DFT results

Crystal  Space group  System  Functional  Remark  Result  experiment
Ge2SeTe  -  two-dimensional (2D) nanosheet, +0.5% biaxial strain in its plane  r2SCAN  doubtful  electron band mass 0.14 m_e  -
LiNbO3  P4mm  -  MACE-MPA-0 (machine-learned potential)  -  ΔEf -2.59 eV per atom  LiNbO3 (hexagonal, R3c): formation enthalpy -1365.2 kJ/mol (298 K)
CdZn3O4  Pm  +1.5% biaxial strain in the (001) plane  PBE  -  first-shell Cd bond distance (max.) 2.241 Å; lattice strain perpendicular to the (001) planes -1.637 %  -
GaIn3S4  Cm  on the lattice of In3GaSe4  HSE06@PBE  -  calculated lowest direct band-gap energy E_dir 1.052 eV  -
Zr2SrBaO6  Amm2  -  MACE-MPA-0 (machine-learned potential)  -  lowest zone-centre optic mode frequency (negative when imaginary) -38.84 cm-1  -
HgCd2S3  P3m1  +2% biaxial strain in the (0001) plane, other dimensions held  Stillinger-Weber (force field)  without LO-TO splitting  maximum zone-center phonon frequency (no LO-TO splitting) 363 cm-1  -
FeSi  Fm-3m  -  PBEsol  not the ground state  V/N 12.5 Å³/atom  -
LiPSe2  Cc  +1.6% biaxial strain in the (100) plane  PBE  -  electron band mass 0.44 m_e  -
CuBiTe2  P-4m2  -  PBE+D3(BJ)  doubtful  cell parameter along the c axis 5.176 Å  -
TaSbS5  Amm2  -  PBEsol  doubtful  DOS within ~0.2 eV of EF 0.203 states/eV per atom  -
GaS  P-6m2  -  PBEsol+D3(BJ)+SOC  -  calculated lowest direct band-gap energy E_dir 1.527 eV  GaS (hexagonal layered, P63/mmc): smallest direct gap 3.1 eV
Hf2TiCN2  I4/mmm  -  PBEsol  -  lattice parameter a 3.124 Å; cell parameter along the c axis 13.53 Å; theoretical density 11.19 g cm⁻³; mean NN distance 2.193 Å  -
LaCuOTe  P4/nmm  -  r2SCAN  -  hole effective mass (harmonic mean over directions) 0.480 m_e  -
BiSbO4  P-4m2  -  r2SCAN  -  DOS within ~0.2 eV of EF 0.199 states/eV per atom  -
Co3Pd  Pmmm  -  EAM (force field)  -  V/N 12.3 Å³/atom  -
NiO  R-3m  +1% uniaxial strain along [11-20]  PBEsol  -  lattice parameter a 2.923 Å; cell parameter along the c axis 7.059 Å; theoretical density 7.076 g cm⁻³; mean NN distance 2.057 Å; minimum first-shell distance around Ni 2.057 Å; first-shell Ni bond distance (max.) 2.064 Å  unstrained NiO (NaCl type, rhombohedrally distorted, R-3m): a = 4.18 Å; unstrained NiO (trigonal, R-3m): density 6.79 g/cm³ (296 K, X-ray density)
BSbO4  P3121  -  r2SCAN  -  V/N 11.5 Å³/atom  -
Ni2Na  Fd-3m  -  PET-OMat-S (machine-learned potential)  -  V/N 14.1 Å³/atom  -
AlGa3N4  P3m1  +1% uniaxial strain along [0001]  PET-OMat-S (machine-learned potential)  -  V/N 11.5 Å³/atom  -
AlGaPSb  R3m  -  PBE+D4  -  lowest zone-centre optic mode frequency (negative when imaginary) 59.82 cm-1  -
AlScO3  R3c  -  PBEsol  -  ΔEf -3.34 eV per atom  -
LuSi2NbO8  I-4m2  -3% biaxial strain in the (001) plane  LDA  -  strain energy per atom 26.80 meV/atom; half-trace of the in-plane stress tensor (compression negative) -14.13 GPa  -
HfSnSe4  P-3m1  -  PBE+D3(BJ)  -  lattice parameter a 3.772 Å; cell parameter along the c axis 12.17 Å; theoretical density 6.789 g cm⁻³; mean NN distance 2.695 Å; minimum first-shell distance around Hf 2.682 Å; first-shell Hf bond distance (max.) 2.682 Å  -
MoWO6  P4cc  -1.5% biaxial strain in the (100) plane  r2SCAN  -  lowest zone-centre optic mode frequency (negative when imaginary) -192.7 cm-1  -